Calculated properties

HSE06 predicts that a (101)-oriented FeAu4 surface [I4/mmm, tetragonal] (film thickness 8.4 Å) has a calculated band gap of 0.00 eV.
r2SCAN predicts that a neutral hafnium antisite on the iridium site (Hf_Ir) in Ca2HfIr3 [P63/mmc, hexagonal] (vs. pure elements, 36 atoms/cell) has a formation energy of 1.86 eV.